{"formula": "amorphous HfO2 with 6.7 OH per nm²", "case": "reaction Ru(tmm)(CO)3 → Ru(tmm)(CO)2* + CO (Ru(tmm)(CO)3 = tricarbonyl(trimethylenemethane)ruthenium) at a full inhibitor layer of acetylacetone (enol) (bound by Hacac + OH* → C5H7O2* + H2O; 3.3 per nm²), 1.19 nm² cell", "xc": "rev-vdW-DF2//r2SCAN+rVV10", "remark": "not checked against measurements; from a constrained structure, not a true saddle; one patch of a glass that a learned potential made", "ΔE‡ relative to the separated reactants [eV]": 3.72, "activation energy E_a referenced to the adsorbed state [eV]": 4.19, "ΔE_TS, inhibited minus uninhibited surface, each at its best site [eV]": 2.83}
{"formula": "clean W(110) surface", "case": "reaction Zr(NMe2)4 → Zr(NMe2)3* + NMe2* (Zr(NMe2)4 = tetrakis(dimethylamido)zirconium) at a full inhibitor layer of butanethiol (bound by BuSH → C4H9* + S* + ½ H2; 2.7 per nm²), supercell area 1.48 nm², p_gas = 10 Pa", "xc": "transition-state theory on r2SCAN+rVV10", "remark": "not checked against measurements; from a constrained structure, not a true saddle; the inhibitors move aside, over an unknown barrier; the product can fall back, so it assumes a further step that takes 1 s; the top may be a constrained point on the way into the layer; with estimated vibrations", "log10 of the net rate per site in s⁻¹ at 150 °C, ignoring competing reactions": -14.3, "log10 of the net rate per site in s⁻¹ at 250 °C, ignoring competing reactions": -15.5, "log10 of the net rate per site in s⁻¹ at 350 °C, ignoring competing reactions": -16.3}
{"formula": "wurtzite AlN", "sg": "P6_3mc, #186", "case": "(V_Al–V_N) defect complex, charge +1, spin 1/2, about C1 symmetry, nucleus: Al with 4 N at 1.86 to 1.89 Å, 1.86 Å from the atom with the most spin", "xc": "HSE06", "aluminum-27 nuclear quadrupole coupling eQV_zz/h [MHz]": -3.02, "asymmetry parameter of the electric-field-gradient (EFG) tensor": 0.29, "local spin population from Voronoi analysis [electrons]": 0.002, "atomic s spin population ρ_s (PAW sphere) [electrons]": -0.003, "spin-up minus spin-down p occupation in the atom's PAW sphere [electrons]": -0.005, "d-orbital spin population in the atom's PAW sphere [electrons]": 0.005}
{"formula": "In–P bond oxidation in In(OH)2(H2O)-PH2 (InP model cluster) by aqueous HO2⁻", "case": "3 additional explicit water molecules, 1 M etchant, stepwise oxidation", "xc": "ωB97M-V/SMD//B3LYP-D4", "remark": "this method missed its lab check; includes the metal's uptake of water; the metal may hold too few waters", "TS4 electronic energy relative to infinitely separated reactants (In-P bond scission) [kJ mol⁻¹]": -389.3, "E_el(product complex) − E_el(separated reactants) [kJ mol⁻¹]": -413.2}
{"formula": "cubic V3Si", "xc": "r2SCAN+rVV10//rev-vdW-DF2", "remark": "not checked against measurements", "Gibbs free energy of formation at 200 °C (harmonic approximation) [eV/atom]": -0.511, "Gibbs free energy of formation at 300 °C (harmonic approximation) [eV/atom]": -0.509, "Gibbs free energy of formation at 400 °C (harmonic approximation) [eV/atom]": -0.506}
{"formula": "clean Ru(0001) surface", "case": "dicarbonyl(cyclopentadienyl)(ethyl)ruthenium adsorbed on a full inhibitor layer of acetylacetone (enol) (bound by Hacac → C5H7O2* + ½ H2; 2.5 per nm²), less one molecule per cell,, slab cell with a surface area of 1.57 nm²", "xc": "transition-state theory on rev-vdW-DF2//r2SCAN+rVV10", "remark": "not checked against measurements; it binds more strongly between the inhibitors; rates may be too high at low temperature; with estimated vibrations", "activation energy of non-dissociative desorption at 250 °C (Arrhenius) [eV]": 0.63, "log10 of the molecular desorption rate constant in s⁻¹ at 150 °C": 10.4, "log10 of the molecular desorption rate constant in s⁻¹ at 250 °C": 11.8, "log10 of the molecular desorption rate constant in s⁻¹ at 350 °C": 12.8}
{"formula": "melt-quenched amorphous InGaZnO4 (quench rate 270 K/ps)", "case": "O atom (bonded to 2 In and 1 Zn; 3.64 Å from the defect) at interstitial H (charge +1; as a hydroxyl; nearest metals Zn at 2.4 Å, Zn at 2.6 Å, In at 2.7 Å, Ga at 3.0 Å and In at 3.0 Å)", "xc": "HSE06 on r2SCAN geometries", "remark": "such values missed their lab check; a learned potential made the glass; includes a lasting rearrangement of the glass", "electric quadrupole coupling constant C_Q of the O-17 nucleus [MHz]": 5.92}
{"formula": "gas-phase reaction TaEtCl4 → TaCl4 + Et", "xc": "a collision-limit estimate on CCSD(T)//PBE0-D3(BJ)", "remark": "not checked against measurements", "upper limit of log10 k∞ (k∞ in s⁻¹) at 200 °C": -4.1, "upper limit of log10 k∞ (k∞ in s⁻¹) at 300 °C": 0.1, "upper limit of log10 k∞ (k∞ in s⁻¹) at 400 °C": 3.0}
{"formula": "gas-phase dissociation GaMe(OH2) → Ga(OH2) + CH3", "xc": "r2SCAN-D4//ωB97X-D3(BJ)", "remark": "not checked against measurements", "dissociation energy at 0 K [eV]": 2.49}
{"formula": "the reaction Ni(CH2CHCH2)(CH2CCH2)* → Ni(CH2CHCH2)* + CH2CCH2* on Ni-terminated δ-Ni2Si(100) (axes b < a < c)", "xc": "RPBE//rev-vdW-DF2", "energy barrier for the surface reaction from the adsorbed initial state [eV]": 0.53}
{"formula": "clean Mo(110) surface", "case": "reaction Ru(tmm)(CO)3 → C7H5O3Ru* + H* (by C-H scission; Ru(tmm)(CO)3 = tricarbonyl(trimethylenemethane)ruthenium) at a full inhibitor layer of pyridine (bound by pyridine → C5H4N* + ½ H2; 4.6 per nm²), supercell area 1.54 nm², p_gas = 10 Pa", "xc": "transition-state theory on r2SCAN+rVV10", "remark": "not checked against measurements; with estimated vibrations", "E_a(from adsorbed state, 250 °C) in the Arrhenius rate law [eV]": 2.06, "log10 of the attempt frequency for reaction from the adsorbed state in s⁻¹ at 250 °C": 10.6, "log10[k(250 °C)/s⁻¹] for the adsorbed precursor state reacting": -9.2, "log10 of the back-reaction rate constant in s⁻¹ at 250 °C": 1.3, "log10 of the reactive sticking coefficient at 250 °C": -23.1}
{"formula": "clean rutile TiO2(110) surface", "case": "Cl atom (in Cl3Hf; bonded to Hf, and to Ti of the surface; one of 2 alike) of the adsorbed product of the step HfCl4 → HfCl3* + Cl*, areal coverage of 0.87 per square nanometer", "xc": "r2SCAN ΔSCF on r2SCAN+rVV10 geometries", "remark": "its lab check passed, but had no case like this; the product may have lower forms", "binding energy E_b of the chlorine 2p3/2 level with respect to the vacuum level of the surface without adsorbates (calibrated to one measured line) [eV]": 204.35}
{"formula": "BN", "sg": "F-43m", "case": "C on B's site next to a vacancy of B, in its lowest form at each charge", "xc": "HSE06", "remark": "not checked against measurements", "Ω_rel for q = -2 with E_F at the valence-band maximum [Å³]": 1.3, "relaxation volume in charge state -2 with the Fermi level at the conduction band minimum [Å³]": 0.2, "(dE_f/dε_∥)_min over orientations, (001) biaxial strain, tension positive, q = -2, E_F = E_VBM [meV/%]": -77, "largest (most positive) strain derivative of the formation energy among defect orientations, (001) biaxial tension, charge state -2, Fermi level at the valence band maximum [meV/%]": -39, "dE_f/dε for uniaxial stress ∥ [110] (ε > 0 in tension, q = -2, E_F = E_VBM, min. over orientations) [meV/%]": -50, "max. dE_f/dε over orientations (uniaxial stress ∥ [110], tensile ε > 0, q = -2, E_F = E_VBM) [meV/%]": -19}
{"formula": "substitutional fluorine impurity (F_O) in an amorphous oxide of In and Zn in the atomic ratio 1:2", "case": "O site with initial bond lengths O–Zn 1.92, 1.99, 2.06 Å and O–In 2.28 Å, Fermi level at the CBM, chemical potentials from ½F2 and ½O2", "xc": "HSE06", "remark": "a learned potential made the glass; not checked against measurements; one site in one model; includes a lasting rearrangement of the glass", "energy of formation for charge state +1 [eV]": -1.38}
{"formula": "hydrogen interstitial defect in a-In-Ga-O, In/Ga = 2/1", "case": "average over 7 sites with 1 In and 2 Ga in the first cation shell of the hydroxyl O", "xc": "HSE06", "remark": "a learned potential made the glass; not checked against measurements", "lowest one-hop O–O proton transfer barrier, q = +1 [eV]": 0.67}
{"formula": "c-Si", "case": "Hf_i defect, charge +2, spin 1, about C3v symmetry, nucleus: Si with 4 Si at 2.35 to 2.36 Å, 5.96 Å from the atom with the most spin, mean of 3 alike", "xc": "PBEsol on HSE06 geometries", "remark": "the ground state is unsure", "local spin population from Voronoi analysis [electrons]": 0.008}